| Formula | Space group | Case | Theory | Remark | S (900 K, doping 1e+18 cm⁻³) [uV/K] | S (900 K, doping 1e+19 cm⁻³) [uV/K] | S (900 K, doping 1e+20 cm⁻³) [uV/K] | S (900 K, doping 1e+21 cm⁻³) [uV/K] |
|---|---|---|---|---|---|---|---|---|
| Ba7Bi4O | C2/m | holes | r²SCAN + spin-orbit coupling | The undoped crystal's own electrons and holes change the coefficient by 10 μV/K or more up to 10¹⁸ per cm³ at 600 K and up to 10¹⁹ at 900 K, and the second set's often at heavier doping and lower temperature too. Those values, of which some even have their sign reversed, hang on the gap, and on giving electrons and holes the same relaxation time. r2SCAN usually makes a gap too narrow. HSE06 gives these bands a gap of 1.09 eV | -288 | 394 | 325 | 126 |